First-principles data

interstitial H near the interfaces of Hf₀.₅Zr₀.₅O₂ on an interfacial SiO₂ layer on Si(001), 2.3 Angstrom into the amorphous Hf₀.₅Zr₀.₅O₂ layer from interface 2, the first SiO₂–Hf₀.₅Zr₀.₅O₂ interface, bonded to 1 O at charge +1, to 2 Hf at charge -1 | HSE06 (remark: one site in one model; shallow levels aren't counted; includes a wider rearrangement of the stack) | q(EF = E_VBM), Si 1 e | stable charge state with the Fermi level at the conduction band minimum of Si -1 e
H interstitial close to the Si(001)/SiO₂ interface, 0.5 Å into the Si from interface 1, bonded to 2 Si at charge +1, bonded to 1 Si at charge -1 | r2SCAN (remark: one site in one model; shallow levels aren't counted; its depth differs with its charge) | q(EF = E_VBM), Si 1 e | stable charge state with the Fermi level at the conduction band minimum of Si -1 e
interstitial Si near the interface of HfO2/SiO2 on Si(001), 2.5 Å into the amorphous HfO2 from interface 2, the first interface of SiO2 with HfO2, bonded to 1 Hf + 3 O at charge +2, bonded to 1 Hf + 3 O at charge 0 | TASK (remark: one site in one model; shallow levels aren't counted; includes a wider rearrangement of the stack) | q(EF = E_VBM), Si 2 e | stable charge state with the Fermi level at the conduction band minimum of Si 0.00 e
an N vacancy with added O near the interface of Si3N4 on Si(001), 2.1 Å into the amorphous Si3N4 from interface 1 | r2SCAN (remark: one site in one model; shallow levels aren't counted; includes a wider rearrangement of the stack; the defect moves or rebonds away from this site) | q(EF = E_VBM), Si 1 e | stable charge state with the Fermi level at the conduction band minimum of Si -1 e